DFT results

- Ca(OH)2·H2O (Pm), species: H2O, start: crystal: r²SCAN+rVV10 (remark: the crystal is unstable) energy required to liberate one H2O molecule 0.51 eV per molecule